Computed values

When interstitial Na in HfZrO4 (Pc) (an ordered alloy, in the lowest form on its migration path) is calculated with DFT (PBEsol) (remark: a rival form or path lies close; not checked against measurements), the relaxation volume (charge +1, Fermi level at the valence band top) is 11.0 Å³ and the relaxation volume (charge +1, Fermi level at the conduction band bottom) is 13.3 Å³.

When a Hf-on-Al antisite (Hf_Al) in Al₃Hf (I4/mmm, No. 139) (site of multiplicity 2 and symmetry 4/mmm, D022 structure) is calculated with r2SCAN meta-GGA, the relaxation volume (108-site supercell) is 7.8 Å³ and the Bader charge of the antisite Hf atom is 0.53 e.